Computed values

r²SCAN + spin-orbit coupling predicts that C15H15F2NO3 [#2] has a valence-band spin splitting of 0.00 meV, a spin-splitting parameter α of the valence band of 0.00 eV Å, a spin-orbit-induced spin splitting in the conduction band of 0.00 meV and a conduction-band spin-splitting coefficient α of 0.00 eV Å.

r²SCAN gives Ti2TaIn [#123] a (ρλ)_max (worst transport axis) of 37.4 ×10⁻¹⁶ Ω m².

r²SCAN predicts that Hf2Zn2In [Cmmm] has a mean atomic volume of 18.3 Å3/atom.

r²SCAN+U+rVV10 gives NaLi2VBr6 [#146] a formation energy per atom of -1.44 eV atom⁻¹.

r²SCAN gives ordered Ba0.8Sr0.2F2 [#87] a formation energy per atom of -4.19 eV atom⁻¹.

r²SCAN gives Ca3Pd2Zn7 [R-3m] a (ρλ)_max (worst transport axis) of 17.5 ×10⁻¹⁶ Ω m².

r²SCAN gives BaCaSn [#129] an electron effective mass for density of states calculations of 0.29 mₑ, a conduction-band effective DOS at room temperature of 3.8e+18 cm^-3, an energy separation to the next conduction band of 0.48 eV, an effective mass of holes of 1.1 mₑ, a hole density-of-states effective mass of 2.2 mₑ and a valence band effective density of states Nv at room temperature of 8.2e+19 cm^-3.

r²SCAN predicts that Ti3NbB4 [Amm2] has a G-modulus of 204 GPa, an E of 472 GPa, a Poisson's ratio (μ) of 0.16, a crystal density of 5.38 g/cm^3, a B of 229 GPa and a universal anisotropy factor AU of 0.09.